First-principles data

crystal & symmetry & system & method & remark & result \\
\hline
Sr₄Al₆MoO₁₆ & I-4m2, tetragonal & conduction electrons & HSE06 with spin–orbit coupling & The electrons are so heavy that they may hop rather than move in bands, which the calculation assumes & thermopower S with 1e+18 carriers/cm³ at room temperature -688 μV/K; thermopower S with 1e+19 carriers/cm³ at room temperature -490 μV/K; thermopower S with 1e+20 carriers/cm³ at room temperature -293 μV/K; thermopower S with 1e+21 carriers/cm³ at room temperature -98 μV/K \\
ordered CdTe₀.₂₅Se₀.₅S₀.₂₅ & I-42m, tetragonal & conduction electrons & r2SCAN with spin–orbit coupling & - & thermopower S with 1e+18 carriers/cm³ at 600 K -304 μV/K; thermopower S with 1e+19 carriers/cm³ at 600 K -132 μV/K \\